Calculated properties

[optPBE-vdW] Ti2NbNi3Cu3Al3 [No. 44], under 15 GPa pressure: D(E) averaged from about 0.4 eV below to about 0.4 eV above EF = 0.353 states/eV per atom
[PBEsol] TaW2Pt [Fm-3m]: formation energy = 0.18 eV per atom
[HSE06] SrCaAu2Ga2 [No. 164], under uniaxial strain of -2% in the [0001] direction (remark: doubtful: the k-mesh, or the interpolation on it, may be too coarse): D(E) averaged from about 0.2 eV below to about 0.2 eV above EF = 0.386 states/eV per atom
[HISS] Rb3NbSe2Te2 [No. 42]: me* = 0.97 m₀
[r2SCAN] Fe5Ga2Pb [I4/mmm]: D(E) averaged from about 0.2 eV below to about 0.2 eV above EF = 0.621 states/eV per atom, spin polarisation near the Fermi level = -51.36 %, largest atomic spin magnetic moment = 2.834 μ_B
[PBEsol+DMFT] FeAg3F7 [No. 65], +5.4% [100]/[001] shear strain: largest long-lived d-shell local moment in the paramagnetic state = 4.818 μ_B, maximum instantaneous local moment of a d shell = 4.835 μ_B
[SCAN] dibarium germanate [No. 40]: me* = 0.41 m₀
[HSE06] Cd5SSeTe3 [No. 160], under biaxial strain of +1.5% in the (0001) plane: calculated minimum direct band gap = 1.057 eV, energy relative to the unstrained structure = 2.940 meV per atom, ⟨σ∥⟩ (tension positive) = 1.129 GPa
[PBEsol] K2AgBr7 [No. 139]: formation energy = -0.90 eV per atom
[HSE06] SnGaF5 [No. 71]: calculated minimum direct band gap = 5.325 eV
[r2SCAN+D3(BJ)] HfZrSnS6 [No. 148]: volume per atom = 22.8 Å3/atom
[HSE06] Ba5SnS6 [No. 12], under biaxial strain of -1.5% in the (100) plane: calculated VBM–CBM gap = 2.53 eV